Simulation summary

compound; space group; case; method; remark; result
CaIrInSn; No. 36; at 2 GPa; LDA; -; electronic density of states near the Fermi level (within about 0.2 eV) 0.461 states/eV per atom
Hf3TiNi6; No. 38; -; r2SCAN; -; electronic density of states near the Fermi level (within about 0.2 eV) 0.563 states/eV per atom
Ti3Pt2Cu2Al; Pmm2; -; r2SCAN; -; electronic density of states near the Fermi level (within about 0.2 eV) 0.745 states/eV per atom
Zr3Ga2; No. 127; -; r²SCAN+SOC; -; electronic density of states near the Fermi level (within about 0.2 eV) 1.052 states/eV per atom
BaRu2Ga5; No. 71; -; HSE06; -; electronic density of states near the Fermi level (within about 0.2 eV) 0.356 states/eV per atom
Ca2MgAuN; P4/mmm; -; PBEsol; -; "electronic density of states near the Fermi level (within about 0.2 eV) 0.531 states/eV per atom; Hill shear modulus 36.76 GPa; modulus of elasticity (Hill average) 93.15 GPa; stiffness matrix element C11 126.2 GPa; stiffness matrix element C12 26.55 GPa; stiffness matrix element C13 41.40 GPa"
Ti3Si5Ge; No. 5; -2.25% uniaxial strain along [100]; r2SCAN; -; "electronic density of states near the Fermi level (within about 0.2 eV) 0.387 states/eV per atom; ΔE vs. the undeformed cell 7.311 meV/atom; uniaxial stress σ (positive in tension) -7.443 GPa"
VAg2; No. 71; -; HSE06; "not the ground state; doubtful"; "electronic density of states near the Fermi level (within about 0.2 eV) 0.387 states/eV per atom; average Fermi velocity 4.353 10⁵ m/s"